Relaxed structures from a DFT study of an ordered monolayer of the phosphonic acid C10H6F17O3P (R-PO(OH)2 → RPO3H* + ½ H2, R = 1H,1H,2H,2H-perfluorodecyl) on bare Re(0001)

They can include metastable forms, forms that only their symmetry keeps from distorting, and reference structures, such as a clean host or a free molecule. Many lattices were held, and may come from another functional. Learned potentials proposed many of the starting structures, and made any amorphous part.

A slab (10 C, 17 F, 5 H, 3 O, 1 P and 16 Re atoms), relaxed in rev-vdW-DF2 with the first 8 atoms held:
52
Lattice="-2.7515 -4.7658 0 4.1273 -2.3829 0 0 0 42" pbc="T T F"
Re 1.376 -5.56 1
Re 0 -3.177 1
Re 2.751 -3.177 1
Re 1.376 -0.794 1
Re -1.376 -3.971 3.226
Re 1.376 -3.971 3.226
Re 0 -1.589 3.226
Re 2.752 -1.589 3.226
Re 1.365 -5.544 5.53
Re 2.732 -3.175 5.528
Re 1.344 -0.782 5.522
Re -0.017 -3.16 5.558
Re -1.397 -3.967 7.642
Re 2.731 -1.59 7.584
Re 1.35 -3.978 7.651
Re 0 -1.564 7.686
O 1.161 -4.088 9.899
O 0.17 -1.669 9.895
O -1.355 -3.738 10.045
H 2.051 -5.401 10.124
P 0.099 -3.1 10.404
C 0.184 -3.103 12.202
H 2.293 -2.48 12.175
H 0.284 -4.156 12.512
H -0.769 -2.731 12.613
H 1.142 -1.192 12.618
C 1.361 -2.265 12.726
C 1.586 -2.595 14.192
F 1.073 -6.617 14.26
F 2.033 -3.903 14.297
F -0.533 -5.152 14.717
F 0.4 -2.513 14.877
C 2.623 -1.679 14.907
C 2.809 -1.928 16.448
F -1.825 -3.537 16.581
F 3.216 -3.218 16.612
F 0.676 -4.464 16.995
F 1.598 -1.759 17.048
C 1.084 -5.751 17.17
C 1.225 -6.019 18.717
F -0.657 -2.864 18.884
F 0.256 -0.16 18.891
F 0.005 -5.855 19.301
F 1.848 -3.787 19.295
C 2.244 -5.082 19.457
C 2.378 -5.352 20.997
F -1.345 -4.254 21.19
F 0.503 -2.147 21.201
F 1.169 -5.168 21.599
F 3.002 -3.146 21.72
C -0.727 -2.052 21.746
F -0.662 -2.457 23.035

A slab (10 C, 17 F, 5 H, 3 O, 1 P and 16 Re atoms), relaxed in rev-vdW-DF2 with the first 8 atoms held:
52
Lattice="2.7515 4.7658 0 -5.503 0 0 0 0 42" pbc="T T F"
Re -2.751 1.589 1
Re 0 1.589 1
Re -1.376 3.971 1
Re 1.376 3.971 1
Re -4.127 0.794 3.226
Re -1.376 0.794 3.226
Re -2.751 3.177 3.226
Re 0 3.177 3.226
Re -2.747 1.579 5.531
Re -0.003 1.593 5.547
Re -1.365 3.975 5.525
Re 1.365 3.979 5.533
Re -4.132 0.78 7.627
Re -2.749 3.178 7.579
Re -1.376 0.804 7.675
Re 0.018 3.183 7.673
O 0.155 3.108 9.89
O -4.293 0.723 9.963
O -1.317 0.946 9.964
H -3.366 0.946 10.247
P -0.056 1.692 10.397
C 0.072 1.714 12.197
H -2.636 4.284 12.251
H 1.108 2.019 12.429
H -0.581 2.512 12.584
C -0.262 0.363 12.851
H -1.351 0.242 12.954
F -3.738 0.164 14.062
C -5.111 0.296 14.22
F -2.531 2.719 14.45
F 0.174 1.471 14.902
C -2.855 3.884 15.11
F 1.29 3.98 15.178
F -0.938 3.634 16.48
C -2.284 3.828 16.568
F -2.71 1.507 16.888
F -5.299 0.261 17.166
C -2.864 2.716 17.5
F 1.307 2.95 17.669
C -2.144 2.652 18.929
F -1.353 1.546 18.953
F -1.348 3.747 19.1
F -3.985 1.527 19.926
C -3.142 2.582 20.135
F 1.64 3.74 20.169
C -2.462 2.392 21.533
F -1.831 1.186 21.555
F -1.539 3.38 21.728
F -4.432 1.517 22.609
C -3.438 2.421 22.758
F 1.524 3.646 22.924
F -2.729 2.109 23.866

A slab (10 C, 17 F, 5 H, 3 O, 1 P and 16 Re atoms), relaxed in rev-vdW-DF2 with the first 8 atoms held:
52
Lattice="-2.7515 -4.7658 0 4.1273 -2.3829 0 0 0 42" pbc="T T F"
Re 1.376 -5.56 1
Re 0 -3.177 1
Re 2.751 -3.177 1
Re 1.376 -0.794 1
Re -1.376 -3.971 3.226
Re 1.376 -3.971 3.226
Re 0 -1.589 3.226
Re 2.752 -1.589 3.226
Re 1.365 -5.543 5.529
Re 2.733 -3.175 5.529
Re 1.344 -0.783 5.522
Re -0.017 -3.16 5.558
Re -1.397 -3.965 7.641
Re 2.732 -1.589 7.584
Re 1.351 -3.976 7.652
Re 0 -1.562 7.688
O 1.161 -4.086 9.9
O 0.17 -1.669 9.898
O -1.355 -3.741 10.04
H 2.05 -5.407 10.122
P 0.097 -3.101 10.404
C 0.168 -3.112 12.203
H 2.287 -2.525 12.208
H 0.249 -4.168 12.509
H -0.783 -2.728 12.607
H 1.152 -1.216 12.629
C 1.35 -2.293 12.744
C 1.547 -2.622 14.215
F 1.043 -6.672 14.323
F 1.98 -3.934 14.333
F -0.551 -5.181 14.738
F 0.35 -2.527 14.881
C 2.583 -1.713 14.943
C 2.729 -1.951 16.488
F -1.9 -3.58 16.654
F 3.112 -3.245 16.679
F 0.614 -4.491 17.068
F 1.505 -1.758 17.052
C 1.005 -5.788 17.229
C 1.112 -6.072 18.774
F -0.835 -2.751 18.959
F 0.189 -0.197 18.952
F -0.134 -5.966 19.311
F 1.574 -3.846 19.519
C 2.071 -5.117 19.564
C 2.27 -5.517 21.073
F -1.029 -4.212 21.133
F -0.069 -1.583 21.409
F 1.074 -5.847 21.636
C 2.908 -4.406 21.965
F 2.066 -3.366 22.133
F -0.942 -2.551 23.177

A slab (10 C, 17 F, 5 H, 3 O, 1 P and 20 Re atoms), relaxed in rev-vdW-DF2 with the first 10 atoms held:
56
Lattice="-5.503 -4.7658 0 4.1273 -2.3829 0 0 0 42" pbc="T T F"
Re -1.376 -5.56 1
Re -2.752 -3.177 1
Re 0 -3.177 1
Re 2.751 -3.177 1
Re 1.376 -0.794 1
Re -4.127 -3.971 3.226
Re -1.376 -3.971 3.226
Re 1.376 -3.971 3.226
Re 0 -1.589 3.226
Re 2.752 -1.589 3.226
Re -1.406 -5.579 5.527
Re -2.77 -3.188 5.517
Re -0.016 -3.185 5.531
Re 1.354 -0.813 5.532
Re 2.731 -3.183 5.57
Re -4.142 -3.978 7.601
Re -1.401 -3.988 7.6
Re -2.754 -6.342 7.696
Re 1.338 -4 7.651
Re -0.022 -1.61 7.659
O -2.59 -6.429 9.884
O -0.201 -1.692 9.888
O 1.429 -3.728 10.191
H 0.715 -3 10.217
P 2.894 -3.082 10.445
H -4.341 -4.775 11.806
H -1.305 -5.796 12.136
C 3.203 -2.964 12.216
C -1.067 -6.83 12.427
H -0.764 -1.599 12.611
H 2.321 -2.541 12.724
F -2.515 -3.816 13.527
F 0.103 -4.594 13.742
C -4.764 -4.472 13.879
C -3.64 -3.438 14.22
F 1.213 -0.967 14.202
F -1.711 -6.615 14.701
F -1.042 -2.586 15.421
F 1.533 -3.405 15.645
C -3.294 -3.299 15.746
C -2.182 -2.243 16.09
F -2.901 -4.523 16.195
F -0.301 -5.313 16.407
F 0.38 -1.387 17.334
F 2.944 -2.216 17.573
C -1.861 -2.131 17.629
C -0.769 -1.062 17.993
F -1.433 -3.348 18.066
F 1.12 -4.188 18.289
F -3.732 -4.839 19.193
C -0.449 -0.958 19.525
F -1.197 -5.787 19.658
C -4.87 -4.652 19.895
F -0.007 -2.164 19.975
F 2.546 -3.006 20.208
F -4.59 -4.768 21.213

A slab (10 C, 17 F, 5 H, 3 O, 1 P and 20 Re atoms), relaxed in rev-vdW-DF2 with the first 10 atoms held:
56
Lattice="-5.503 -4.7658 0 4.1273 -2.3829 0 0 0 42" pbc="T T F"
Re -1.376 -5.56 1
Re -2.752 -3.177 1
Re 0 -3.177 1
Re 2.751 -3.177 1
Re 1.376 -0.794 1
Re -4.127 -3.971 3.226
Re -1.376 -3.971 3.226
Re 1.376 -3.971 3.226
Re 0 -1.589 3.226
Re 2.752 -1.589 3.226
Re -1.4 -5.578 5.529
Re -2.767 -3.182 5.514
Re -0.016 -3.182 5.534
Re 1.359 -0.813 5.549
Re 2.732 -3.179 5.564
Re -4.151 -3.975 7.603
Re -1.396 -3.986 7.599
Re -2.758 -6.333 7.706
Re 1.351 -4.001 7.651
Re -0.021 -1.609 7.657
O -0.026 -1.822 9.886
O -2.949 -6.226 9.959
O 1.547 -3.82 10.012
H -1.589 -1.683 10.091
P 1.347 -2.249 10.43
H -0.705 -3.416 11.89
C 1.168 -2.314 12.227
H 0.633 -4.413 12.481
C 0.16 -3.425 12.576
H 0.82 -1.321 12.558
H 2.146 -2.501 12.698
F -2.483 -4.311 13.588
F -0.762 -5.626 14.024
C -0.384 -3.28 13.979
F -1.083 -2.087 14.093
C -1.358 -4.443 14.366
F 0.634 -3.236 14.901
F -4.003 -5.26 15.589
F 3.085 -2.032 15.76
C -1.764 -4.506 15.88
C -2.847 -5.591 16.23
F -2.234 -3.277 16.236
F -0.644 -4.778 16.608
F 0.093 -1.658 17.497
F 1.638 -3.236 17.688
C -3.146 -5.723 17.771
C 1.247 -2.009 18.134
F -3.537 -4.499 18.227
F -2 -6.085 18.412
F -1.309 -2.938 19.372
C 0.943 -2.128 19.668
F 0.249 -4.433 19.756
C -0.159 -3.179 20.038
F 0.532 -0.918 20.139
F 2.076 -2.494 20.334
F -0.4 -3.09 21.365

A slab (10 C, 17 F, 5 H, 3 O, 1 P and 20 Re atoms), relaxed in rev-vdW-DF2 with the first 10 atoms held:
56
Lattice="-5.503 -4.7658 0 4.1273 -2.3829 0 0 0 42" pbc="T T F"
Re -1.376 -5.56 1
Re -2.752 -3.177 1
Re 0 -3.177 1
Re 2.751 -3.177 1
Re 1.376 -0.794 1
Re -4.127 -3.971 3.226
Re -1.376 -3.971 3.226
Re 1.376 -3.971 3.226
Re 0 -1.589 3.226
Re 2.752 -1.589 3.226
Re -1.407 -5.578 5.527
Re -2.77 -3.186 5.52
Re -0.015 -3.185 5.537
Re 1.353 -0.814 5.534
Re 2.731 -3.182 5.575
Re -4.141 -3.98 7.601
Re -1.4 -3.99 7.604
Re -2.753 -6.343 7.698
Re 1.339 -4.001 7.657
Re -0.022 -1.611 7.666
O -2.588 -6.426 9.879
O -0.195 -1.685 9.907
O 1.434 -3.725 10.202
H 0.72 -2.999 10.229
P 2.898 -3.072 10.456
H -4.484 -4.406 11.774
C 3.191 -2.926 12.231
H -1.612 -5.631 12.259
C -1.212 -6.636 12.456
H -0.641 -1.534 12.615
H 2.262 -2.632 12.744
F -2.733 -3.248 13.453
F -0.355 -4.351 13.894
C -4.807 -4.32 13.873
F -4.104 -5.502 14.045
C 0.272 -5.518 14.238
F -1.707 -6.713 14.785
F -1.201 -2.294 15.475
F 1.332 -3.141 15.586
C -3.44 -3.051 15.751
F -2.951 -4.268 16.119
C 1.758 -4.334 16.091
F -0.434 -5.168 16.482
F 0.179 -1.105 17.374
F 2.77 -1.894 17.506
C 2.032 -4.164 17.632
C 3.146 -3.114 17.986
F -1.726 -2.996 18.127
F 0.88 -3.771 18.244
F -3.941 -4.552 19.215
C 3.43 -2.959 19.521
F -1.363 -5.423 19.563
C -0.964 -6.674 19.872
F -0.306 -1.777 20.029
F 2.292 -2.563 20.159
F -4.855 -4.354 21.202

A slab (10 C, 17 F, 5 H, 3 O, 1 P and 24 Re atoms), relaxed in rev-vdW-DF2 with the first 12 atoms held:
60
Lattice="-4.1273 -7.1486 0 4.1273 -2.3829 0 0 0 42" pbc="T T F"
Re 0 -7.943 1
Re -1.376 -5.56 1
Re 1.376 -5.56 1
Re 0 -3.177 1
Re 2.751 -3.177 1
Re 1.376 -0.794 1
Re -2.751 -6.354 3.226
Re 0 -6.354 3.226
Re -1.376 -3.971 3.226
Re 1.376 -3.972 3.226
Re 0 -1.589 3.226
Re 2.752 -1.589 3.226
Re -0.019 -7.929 5.524
Re -1.388 -5.545 5.541
Re -0.022 -3.175 5.53
Re 2.721 -3.17 5.527
Re 1.359 -0.784 5.521
Re 1.359 -5.542 5.57
Re -1.389 -8.725 7.624
Re -2.784 -6.367 7.618
Re -0.009 -1.568 7.601
Re -0.031 -6.366 7.652
Re -1.397 -3.979 7.666
Re 1.374 -3.937 7.701
O -1.569 -4.051 9.892
O 1.535 -4.027 9.86
O 0.08 -6.082 10.279
H -0.636 -5.36 10.278
P 1.546 -5.43 10.465
H -0.169 -2.161 11.564
H 2.815 -3.238 11.938
C 1.967 -5.223 12.208
C -0.974 -1.853 12.254
H -1.901 -3.824 12.632
H 1.107 -4.827 12.768
F -2.47 -7.966 12.862
F 0.021 -8.952 13.389
C -0.377 -1.751 13.64
C 0.651 -0.577 13.765
F 0.28 -2.93 13.962
F -0.902 -6.357 14.416
F 2.769 -3.964 14.583
F -2.633 -5.132 15.046
C -2.847 -7.514 15.187
C -1.912 -6.255 15.333
F 2.005 -1.48 15.486
F 0.673 -4.963 16.046
F 0.273 -0.241 16.095
F -1.05 -3.706 16.646
C -1.295 -6.087 16.776
C -0.351 -4.84 16.938
F -0.574 -7.207 17.069
F 2.185 -3.413 17.648
F -2.313 -5.976 17.674
C 0.263 -4.672 18.373
F 0.476 -2.272 18.424
C 1.183 -3.416 18.551
F 1.014 -5.77 18.665
F -0.736 -4.566 19.294
F 1.717 -3.459 19.792

A slab (10 C, 17 F, 5 H, 3 O, 1 P and 24 Re atoms), relaxed in rev-vdW-DF2 with the first 12 atoms held:
60
Lattice="-6.8788 2.3829 0 -2.7515 -4.7658 0 0 0 42" pbc="T T F"
Re -5.503 -3.177 1
Re -2.752 -3.177 1
Re -6.879 -0.794 1
Re -4.127 -0.794 1
Re -1.376 -0.794 1
Re -5.503 1.589 1
Re -4.127 -3.971 3.226
Re -8.255 -1.589 3.226
Re -5.503 -1.589 3.226
Re -2.752 -1.589 3.226
Re -6.879 0.794 3.226
Re -4.127 0.794 3.226
Re -2.742 -3.167 5.517
Re -6.862 -0.788 5.515
Re -4.099 -0.777 5.548
Re -1.36 -0.78 5.537
Re -5.472 1.591 5.526
Re -5.487 -3.183 5.556
Re -8.227 -1.582 7.612
Re -5.502 -1.58 7.605
Re -2.739 -1.597 7.65
Re -6.859 0.788 7.608
Re -4.081 -3.973 7.684
Re -4.127 0.811 7.708
O -4.132 -4.053 9.894
O -4.008 0.778 9.918
O -2.841 -1.433 10.015
H -2.117 -2.015 10.339
P -2.707 0.166 10.404
F -8.18 -0.055 12.203
H -0.475 0.055 12.207
C -2.664 0.266 12.211
H -5.61 -3.434 12.415
H -3.518 -0.289 12.627
C -1.333 -0.133 12.876
C -1.297 -1.582 13.301
F -5.839 0.397 13.326
H -3.93 -4.296 13.782
F -2.419 -1.907 14.044
F -7.486 -1.879 14.094
C -6.927 0.433 14.162
F -5.086 -2.291 14.626
C -7.015 -0.916 14.937
F -6.742 1.413 15.101
C -5.635 -1.416 15.524
F -4.782 -0.365 15.668
F -7.898 -0.751 15.964
F -4.5 -4.116 16.531
F -6.84 -2.97 16.875
C -5.765 -2.134 16.913
F -3.386 -2.251 17.006
C -4.502 -2.979 17.294
F -5.965 -1.182 17.871
F -9.097 -1.878 18.586
F -1.11 -0.96 18.605
C -4.444 -3.396 18.802
C -0.681 0.217 19.111
F -2.93 0.953 19.204
F -4.076 -2.312 19.54
F -0.561 0.091 20.449

A slab (10 C, 17 F, 5 H, 3 O, 1 P and 24 Re atoms), relaxed in rev-vdW-DF2 with the first 12 atoms held:
60
Lattice="-4.1273 -7.1486 0 4.1273 -2.3829 0 0 0 42" pbc="T T F"
Re 0 -7.943 1
Re -1.376 -5.56 1
Re 1.376 -5.56 1
Re 0 -3.177 1
Re 2.751 -3.177 1
Re 1.376 -0.794 1
Re -2.751 -6.354 3.226
Re 0 -6.354 3.226
Re -1.376 -3.971 3.226
Re 1.376 -3.972 3.226
Re 0 -1.589 3.226
Re 2.752 -1.589 3.226
Re -0.022 -7.928 5.519
Re -1.389 -5.543 5.536
Re 2.73 -3.17 5.532
Re 1.363 -0.787 5.516
Re 1.358 -5.539 5.559
Re -0.012 -3.176 5.551
Re -1.39 -8.722 7.627
Re -2.779 -6.372 7.605
Re -1.397 -3.977 7.647
Re -0.022 -1.564 7.607
Re -0.02 -6.368 7.651
Re 1.372 -3.928 7.723
O -1.413 -4.207 9.87
O 0.168 -6.207 9.982
O 1.162 -3.849 9.972
H 1.161 -6.448 10.071
P -0.048 -4.643 10.427
H -2.07 -5.944 11.689
C -0.285 -4.776 12.216
H -0.747 -6.902 12.362
C -1.271 -5.94 12.449
H -0.687 -3.812 12.57
H 0.675 -4.951 12.726
F -3.947 -6.923 13.054
F 1.852 -1.093 13.662
C -1.948 -5.891 13.799
F -2.677 -4.715 13.931
C -2.944 -7.09 13.978
F 2.687 -3.603 14.65
F -1.029 -5.901 14.816
F 0.271 -2.487 15.245
C -3.581 -7.262 15.399
C -0.42 -1.351 15.55
F -0.144 -8.504 15.685
F -2.575 -7.406 16.305
F 1.12 -5.01 16.276
F -1.292 -3.894 16.873
C 3.1 -3.898 16.997
C 2.146 -5.137 17.165
F 2.396 -2.768 17.293
F -0.429 -6.504 17.892
F -0.006 -1.638 17.89
F -2.863 -5.312 18.622
C 1.539 -5.302 18.602
C 0.588 -6.536 18.777
F 0.82 -4.187 18.913
F -1.584 -3.06 19.513
F 0.077 -6.498 20.029

A slab (10 C, 17 F, 5 H, 3 O, 1 P and 24 Re atoms), relaxed in rev-vdW-DF2 with the first 12 atoms held:
60
Lattice="-6.8788 2.3829 0 -2.7515 -4.7658 0 0 0 42" pbc="T T F"
Re -5.503 -3.177 1
Re -2.752 -3.177 1
Re -6.879 -0.794 1
Re -4.127 -0.794 1
Re -1.376 -0.794 1
Re -5.503 1.589 1
Re -4.127 -3.971 3.226
Re -8.255 -1.589 3.226
Re -5.503 -1.589 3.226
Re -2.752 -1.589 3.226
Re -6.879 0.794 3.226
Re -4.127 0.794 3.226
Re -5.474 -3.175 5.531
Re -6.871 -0.791 5.517
Re -4.11 -0.789 5.512
Re -1.354 -0.772 5.533
Re -5.478 1.606 5.53
Re -2.732 -3.187 5.566
Re -5.475 -1.579 7.615
Re -2.747 -1.581 7.604
Re -6.859 0.789 7.602
Re -4.124 0.79 7.617
Re -4.128 -3.971 7.727
Re -8.21 -1.579 7.723
O -4.003 -4.235 9.855
O -8.294 -1.532 9.888
H -3.094 -1.435 10.394
P -2.751 -3.796 10.626
C -3.041 -2.128 11.257
H -5.216 -2.307 11.408
H -2.174 -1.829 11.868
F -4.801 0.229 11.852
H -6.082 1.796 11.928
O -9.547 -2.298 11.957
C -4.347 -2.114 12.062
H -4.325 -2.904 12.831
C -4.583 -0.802 12.774
F -6.95 -0.785 12.958
F -3.488 -0.426 13.52
C -5.817 -0.852 13.734
F -5.456 1.446 14.269
F -5.808 -2.052 14.389
F -1.124 -1.102 14.568
C -5.869 0.269 14.824
C -7.299 0.491 15.43
F -7.932 -0.711 15.533
F -5.009 -0.073 15.826
F -1.911 0.585 16.493
C -7.277 1.161 16.851
F -6.299 2.111 16.872
F -2.771 -1.413 16.959
C -1.754 -0.546 17.245
F -6.988 0.2 17.777
F -5.38 -2.652 18.575
F -4.142 0.513 18.582
C -1.846 -0.155 18.761
C -2.949 0.904 19.087
F -3.403 -4.402 19.174
F -2.116 -1.277 19.486
F -3.057 1.021 20.427
